Calculated properties

HISS predicts that an interstitial Ta atom (Taᵢ) in monoclinic HfO₂ (space group P2₁/c, no. 14) (M_tot = 1 μ_B at q = +4, M_tot = 0 μ_B at q = +3) (remark: the spin is unsure; an unsure charge correction; such values missed their lab check) has a vertical transition energy for radiative electron capture, initial charge state +4 of 2.05 eV and an optical ionization energy (vertical) for electron detrapping from charge +3 of 3.71 eV.
HSE06 predicts that Pt substituting for Ga (Pt_Ga) in monoclinic Ga₂O₃ (Ga site in a shell of 6 O, mean radius 2.00 Å, charge states +1 and 0 with net moments of 0 μB and 1 μB respectively) (remark: the host also self-traps holes; such energies were too low in their lab check) has a vertical emission energy for radiative hole capture at charge state 0 of 1.95 eV.
DD-r²SCAN predicts that Rh on Si's site in diamond cubic Si (space group Fd-3m) (net spin 1 μB at charge 0 and 0 μB at charge -1) (remark: such values missed their lab check) has a vertical transition energy for radiative electron capture, initial charge state 0 of 0.06 eV, an optical ionization energy (vertical) for electron detrapping from charge -1 of 0.42 eV, a vertical emission energy for radiative hole capture at charge state -1 of 0.73 eV and an optical ionization energy (vertical) for hole detrapping from charge 0 of 1.09 eV.
HISS gives Cr substituting for Al (Cr_Al) in α-Al₂O₃ (M_tot = 3 μ_B at q = 0, M_tot = 4 μ_B at q = -1) (remark: such values missed their lab check) a vertical transition energy for radiative electron capture, initial charge state 0 of 1.36 eV, an optical ionization energy (vertical) for electron detrapping from charge -1 of 4.82 eV, a vertical emission energy for radiative hole capture at charge state -1 of 4.62 eV and an optical ionization energy (vertical) for hole detrapping from charge 0 of 8.09 eV.
HISS predicts that Os on Si's site in β-Si3N4 (space group P63/m) (net spin 2 μB at charge +2 and 1 μB at charge +1) (remark: the spin is unsure; such values missed their lab check) has a vertical transition energy for radiative electron capture, initial charge state +2 of 5.60 eV and an optical ionization energy (vertical) for hole detrapping from charge +2 of 1.02 eV.
DD-r²SCAN predicts that the H-Sc pair (Hᵢ–Sc_Ga) in hexagonal GaN (M_tot = 1 μ_B at q = 0, M_tot = 0 μ_B at q = -1) (remark: one charge is never the lowest (negative U); the pair isn't bound at some charges; such values missed their lab check) has a vertical transition energy for radiative electron capture, initial charge state 0 of 0.74 eV, an optical ionization energy (vertical) for electron detrapping from charge -1 of 2.72 eV, a vertical emission energy for radiative hole capture at charge state -1 of 0.97 eV and an optical ionization energy (vertical) for hole detrapping from charge 0 of 2.95 eV.
DD-r²SCAN gives Re on Zr's site in monoclinic ZrO2 (space group P21/c) (net spin 3 μB at charge 0 and 2 μB at charge -1) (remark: such values missed their lab check) a vertical transition energy for radiative electron capture, initial charge state 0 of 0.16 eV and an optical ionization energy (vertical) for electron detrapping from charge -1 of 1.78 eV.
DD-r²SCAN gives Cd substituting for Si (Cd_Si) in low quartz (SiO₂) (spin-polarized, total moment 4 μB at charge state +2 and 3 μB at charge state +1, not the lowest-energy structure but a metastable one at charge state +1) (remark: the same atoms are lower as another defect; the spin is unsure; such values missed their lab check) a vertical transition energy for radiative electron capture, initial charge state +2 of 7.18 eV, an optical ionization energy (vertical) for electron detrapping from charge +1 of 10.07 eV, a vertical emission energy for radiative hole capture at charge state +1 of 0.52 eV and an optical ionization energy (vertical) for hole detrapping from charge +2 of 3.40 eV.
r²SCAN gives a vacancy of O in HfZrO4 (space group Pc) (on the O site with 2 Hf + 2 Zr neighbours at a mean 2.19 Å, net spin 1 μB at charge +1 and 0 μB at charge 0, in a metastable form at charge +1) (remark: the host also self-traps holes; such energies were too low in their lab check) a vertical emission energy for radiative hole capture at charge state 0 of 2.16 eV and an optical ionization energy (vertical) for hole detrapping from charge +1 of 3.94 eV.
DD-r²SCAN gives a silicon divacancy (v_Si–v_Si) in 4H-SiC (space group P6₃mc, no. 186) (hh configuration (hexagonal Si site + hexagonal Si site), total magnetic moment 6 μB for q = -2 and 5 μB for q = -3, metastable configuration for q = -2) (remark: the same atoms are lower as another defect; the spin is unsure; the pair isn't bound at some charges; such values missed their lab check) a vertical transition energy for radiative electron capture, initial charge state -2 of 1.00 eV, an optical ionization energy (vertical) for electron detrapping from charge -3 of 1.56 eV, a vertical emission energy for radiative hole capture at charge state -3 of 1.94 eV and an optical ionization energy (vertical) for hole detrapping from charge -2 of 2.51 eV.
r²SCAN gives the vacancy-Be pair (v_Al–Be_Al) in wurtzite AlN (spin-polarized, total moment 1 μB at charge state +1 and 0 μB at charge state 0, not the lowest-energy structure but a metastable one at charge state +1) (remark: the same atoms are lower as another defect; may be a broken-symmetry spin state; the spin is unsure; such energies were too low in their lab check) a vertical transition energy for radiative electron capture, initial charge state +1 of 4.03 eV and an optical ionization energy (vertical) for hole detrapping from charge +1 of 0.87 eV.
HISS predicts that an Ir substitutional (Ir_Ge) in diamond-cubic Ge (space group Fd3̄m, no. 227) (M_tot = 0 μ_B at q = +1, M_tot = 1 μ_B at q = 0) (remark: such values missed their lab check) has a vertical transition energy for radiative electron capture, initial charge state +1 of 0.56 eV, an optical ionization energy (vertical) for electron detrapping from charge 0 of 0.82 eV, a vertical emission energy for radiative hole capture at charge state 0 of 0.24 eV and an optical ionization energy (vertical) for hole detrapping from charge +1 of 0.50 eV.